When a neutral vacancy on the Mo sublattice in MoIr5Al4 in P4/mmm (40-atom host supercell) is calculated with HSE03, the average DOS within approximately ±0.4 eV of the Fermi level is 0.244 states/eV per atom.
We ran r2SCAN+SOC on Hf4C3O in Cmmm and found that its average DOS within approximately ±0.4 eV of the Fermi level is 0.217 states/eV per atom.
We ran DFT-LDA on As substituting for N (next to 3 Ca and 3 Zr) in Ca4Zr3TaN8 in R-3m (1 in 16) and found that its average DOS within approximately ±0.4 eV of the Fermi level is 0.144 states/eV per atom.
We ran GGA-PBEsol on Zr substituting for Ca in Ca2CuO3 in Immm (1 in 10) and found that its average DOS within approximately ±0.4 eV of the Fermi level is 0.216 states/eV per atom.
When a neutral Ni-on-Ti antisite in TiNiSi4 in C2/m (36-atom cell) is calculated with GGA-PBEsol, the average DOS within approximately ±0.4 eV of the Fermi level is 0.376 states/eV per atom.
We ran HSE06 hybrid DFT on BaNiRuGe2 in I-4m2 and found that its average DOS within approximately ±0.4 eV of the Fermi level is 0.249 states/eV per atom.
When a neutral vacancy on the Ag sublattice in Ca3Pd2Ag in P4/mmm (24-atom host supercell) is calculated with r2SCAN+SOC, the average DOS within approximately ±0.4 eV of the Fermi level is 0.387 states/eV per atom.
When Hf4Cr3C2N5 in R3m is calculated with GGA-PBEsol, the average DOS within approximately ±0.4 eV of the Fermi level is 0.408 states/eV per atom, the spin polarization near the Fermi level is 24.95 % and the highest spin moment of any atom is 1.892 Bohr magnetons.
When Ba2Au4AlGe3 in P-4m2 is calculated with GGA-PBEsol, the average DOS within approximately ±0.4 eV of the Fermi level is 0.444 states/eV per atom, the arithmetic mean of the Voigt and Reuss shear moduli is 33.42 GPa, the Hill-averaged Young's modulus is 87.69 GPa, the C11 is 129.4 GPa, the C12 is 37.23 GPa and the C13 is 64.29 GPa.
When neutral H at an interstitial site in Ti8AlC4 in C2/m (26-atom host supercell) is calculated with r2SCAN+D3(BJ), the average DOS within approximately ±0.4 eV of the Fermi level is 0.521 states/eV per atom.
We ran r2SCAN meta-GGA on Hg2Mo2NiIr3 in I4mm and found that its average DOS within approximately ±0.4 eV of the Fermi level is 0.568 states/eV per atom, its arithmetic mean of the Voigt and Reuss shear moduli is 80.39 GPa, its Hill-averaged Young's modulus is 213.9 GPa, its E_mix (ref. HgMoIr2 and HgMoNi2, both P4/mmm) is -2.528 meV per atom, its Poisson's ratio (Voigt–Reuss–Hill average) is 0.331 and its polycrystalline longitudinal sound velocity is 4.400 km/s.
We ran GGA-PBEsol on a neutral Te vacancy in In2SbTe in P4/mmm (32-atom cell) and found that its average DOS within approximately ±0.4 eV of the Fermi level is 0.412 states/eV per atom.
We ran rMS-RPBEl on Sc8CdGa23 in P4/mmm and found that its average DOS within approximately ±0.4 eV of the Fermi level is 0.345 states/eV per atom.
We ran HSE12s on Pu2AsP in P4/mmm and found that its average DOS within approximately ±0.4 eV of the Fermi level is 0.591 states/eV per atom, its spin polarization near the Fermi level is 92.36 % and its highest spin moment of any atom is 4.779 Bohr magnetons.
We ran r2SCAN-L on HfSe4 in P4/mcc and found that its average DOS within approximately ±0.4 eV of the Fermi level is 0.122 states/eV per atom.
We ran GGA-PBEsol on Ba7ZrCa4Au4 in Fmm2 (near pair) and found that its average DOS within approximately ±0.4 eV of the Fermi level is 1.051 states/eV per atom.
When N on the O site in Ba2YbReO6 in Fm-3m (substituted fraction x = 1/24) is calculated with GGA-PBEsol (remark: doubtful: the run may have ended in a false, metastable or unconverged electronic or spin state), the average DOS within approximately ±0.4 eV of the Fermi level is 0.918 states/eV per atom.
We ran EV93 on a neutral Y vacancy (14-fold site) in Mg3Y4Ir in P4/mmm (32-atom cell) and found that its average DOS within approximately ±0.4 eV of the Fermi level is 0.839 states/eV per atom.
We ran GGA-PBEsol on Ca on the Sr site in SrPdSb in I41md (substituted fraction x = 1/10) and found that its average DOS within approximately ±0.4 eV of the Fermi level is 0.438 states/eV per atom.
When neutral C at an interstitial site in Ti6AuAs2 in P31m (27-atom host supercell) is calculated with r2SCAN-L, the average DOS within approximately ±0.4 eV of the Fermi level is 0.737 states/eV per atom.
When LaNiSb in P63/mmc is calculated with rev-vdW-DF2, the average DOS within approximately ±0.4 eV of the Fermi level is 0.632 states/eV per atom.
When Ga on the Cr site in L12 CrPt3 (substituted fraction x = 1/8) is calculated with r2SCAN meta-GGA, the average DOS within approximately ±0.4 eV of the Fermi level is 1.060 states/eV per atom, the spin polarization near the Fermi level is 46.75 %, the net μ_spin per cell is 21.47 Bohr magnetons and the highest spin moment of any atom is 3.212 Bohr magnetons.
When a neutral Si antisite on the Ni site (next to 5 Si and 3 V) in VNi2Si3 in R3m (24-atom host supercell) is calculated with r2SCAN+rVV10, the average DOS within approximately ±0.4 eV of the Fermi level is 0.512 states/eV per atom.
When CdGeAsP in P1 is calculated with HSE06 hybrid DFT, the average DOS within approximately ±0.4 eV of the Fermi level is 0.171 states/eV per atom.